Simulation summary

According to DFT (r2SCAN), Sc₃FeAl₃Sn₂ (P6̄2m, #189) has a field gradient Vzz (Al) of -2.75 ×10²¹ V/m², a field gradient's asymmetry (Al) of 0.04, a quadrupole coupling size (Al) of 9.75 MHz, a highest NQR line (Al) of 2.92 MHz, a field gradient Vzz (Sn) of -8.15 ×10²¹ V/m² and a field gradient's asymmetry (Sn) of 0.00.
According to r²SCAN+rVV10 shifted to the HSE06 gap, NaAgAl₂Te₄ (I4̄, #82) has a calculated onset above band gap of 0.22 eV, an onset of direct absorption at 10 per μm of 3.19 eV, a direct absorption at 589 nm of 0.00 per μm and an efficiency of an ideal solar cell 0.5 μm thick by direct absorption of 10.3 %.
According to DFT (r2SCAN), Ba₂MnNpS₆ (C2/m, #12) has an electrons per atom (filled shells, Ba 5p) of 6.0, a band centre from the valence band top (filled shells, Ba 5p) of -12.53 eV, an electrons per atom (filled shells, Mn 3d) of 5.3, a band centre from the valence band top (filled shells, Mn 3d) of -3.04 eV, an electrons per atom (filled shells, Np 6d) of 2.8 and an electrons per atom (filled shells, Np 5f) of 4.0.
According to r²SCAN+U, CsAgFeF₆ (Pnma, #62) has a formation energy of -2.35 eV/atom.
At the DFT (r2SCAN) level, holmium digermanate (Ho₂Ge₂O₇) (P4₁2₁2, #92) shows a field gradient Vzz (Ge) of -8.31 ×10²¹ V/m², a field gradient's asymmetry (Ge) of 0.50, a quadrupole coupling size (Ge) of 39.4 MHz and a highest NQR line (Ge) of 6.43 MHz.
According to r²SCAN+rVV10, (NH₄)₃P₃O₆N₃H₃·H₂O (P2₁, #4) has a nearest neighbours (O–H) of 0.98 Å, a nearest neighbours (N–H) of 1.02 Å and a nearest neighbours (P–O) of 1.50 Å.
At the DFT (r2SCAN) level, LaNiRuSi2 (I-4m2) shows a plasma frequency of 4.05 eV, a rms Fermi velocity of 5.01 ×10⁵ m/s, a resistivity times mean free path of 15.4 ×10⁻¹⁶ Ω m², a lowest plasma frequency of 3.43 eV, a highest plasma frequency of 5.06 eV and a resistivity times mean free path along best axis of 10.5 ×10⁻¹⁶ Ω m².
According to DFT (r2SCAN), Y₃ScCSb₂ (Immm, #71) has a volume of 24.2 Å³/atom.
At the DFT (r2SCAN) level, MnRh₂IrS₈ (P2/m, #10) shows a mean Bader basin volume (Mn) of 9.1 Å³, a mean Bader basin volume (Rh) of 14.0 Å³, a mean Bader basin volume (Ir) of 15.5 Å³ and a mean Bader basin volume (S) of 16.9 Å³.
According to r²SCAN+U+rVV10, Cs₃Mn₂Cl₇ (I4/mmm, #139) has an energy above hull of 1 meV/atom and a density of 3.58 g/cm³.
According to r²SCAN+U, LiTl₂MnF₆ (I4/mmm, #139) has a formation energy of -2.55 eV/atom.
According to GW (G0W0@r²SCAN), MgHgSi₂P₄ (I4̄, #82) has a calculated least direct gap of 2.35 eV, a quasiparticle weight at valence top of 0.77, a quasiparticle weight at conduction bottom of 0.79, a calculated band gap with spin-orbit coupling of 2.31 eV and a calculated least direct gap with spin-orbit coupling of 2.34 eV.